Computed values

Ba3ThSe7 (Imm2) by r2SCAN and r2SCAN+rVV10 → electronic part of the relative permittivity (εel) 5.92, lattice contribution to the permittivity ε_latt 6.08, index of refraction 2.43, optical anisotropy Δn 0.059, reflectance in the transparent region below the gap 0.174, αel 51.4 Å³ per formula unit